Task: estimate the r²SCAN+rVV10 result for cubic TiMn2Ga (Fm-3m, no. 225) (-2.4% biaxial strain in the (001) plane) (remark: doubtful).
Answer: density of states within about 0.2 eV of the Fermi level 0.800 states/eV per atom, mean Fermi velocity 3.579 10⁵ m/s, spin polarisation near the Fermi level -14.04 %, largest spin moment on one atom 3.028 μB, energy relative to the unstrained cell 5.334 meV/atom and mean in-plane stress, positive in tension -1.903 GPa

Q: What does DFT-PBEsol give for orthorhombic Co2WSi6 (C222, no. 21)?
A: The density of states within about 0.2 eV of the Fermi level is 0.740 states/eV per atom.

Task: estimate the r²SCAN-L result for Cu3Ni (I4/mmm).
Answer: density of states within about 0.2 eV of the Fermi level 0.465 states/eV per atom and mean Fermi velocity 5.403 10⁵ m/s

Task: estimate the HISS result for NbZr2Zn3 (P4/mmm).
Answer: density of states within about 0.2 eV of the Fermi level 0.272 states/eV per atom

Task: estimate the r²SCAN+rVV10 result for CoIrGe2Si2 (R-3m).
Answer: density of states within about 0.2 eV of the Fermi level 0.357 states/eV per atom

Task: estimate the DFT (LDA) result for AlIn3Sn2S2 (C2).
Answer: density of states within about 0.2 eV of the Fermi level 0.069 states/eV per atom

Task: estimate the DFT (r2SCAN) result for hexagonal ZrTiC (P-62m, no. 189).
Answer: density of states within about 0.2 eV of the Fermi level 0.570 states/eV per atom

Task: estimate the DFT (r2SCAN) result for tetragonal CaYTiPt2 (I-4m2, no. 119).
Answer: density of states within about 0.2 eV of the Fermi level 0.796 states/eV per atom, Drude plasma energy (mean over directions) 2.834 eV, Drude plasma energy (in the basal plane) 2.790 eV, Drude plasma energy (along c) 2.920 eV, resistivity times mean free path, ρλ (mean over directions) 18.19 10⁻¹⁶ Ω m² and resistivity times mean free path, ρλ (in the basal plane) 19.02 10⁻¹⁶ Ω m²

Q: What does vdW-DF3-opt2 give for trigonal In2AlP3 (P-3m1, no. 164) (-1% biaxial strain in the (0001) plane)?
A: The density of states within about 0.2 eV of the Fermi level is 0.501 states/eV per atom, the energy relative to the unstrained cell is 1.590 meV/atom and the mean in-plane stress, positive in tension is -1.335 GPa.

Q: What does TASK give for orthorhombic Sn3Si6C (Imm2, no. 44) (+3% biaxial strain in the (001) plane, other dimensions held)?
A: The density of states within about 0.2 eV of the Fermi level is 0.136 states/eV per atom.

Q: What does AM05 give for monoclinic CaSb2 (calcium diantimonide) (P21/m, no. 11)?
A: The density of states within about 0.2 eV of the Fermi level is 0.288 states/eV per atom.

Q: What does rVV10 give for orthorhombic CoTeI (Pmmn, no. 59) (at 3 GPa)?
A: The density of states within about 0.2 eV of the Fermi level is 0.585 states/eV per atom.